DFT results

* CrB-type niobium monoboride: HSE06 hybrid DFT formation energy -0.93 eV per atom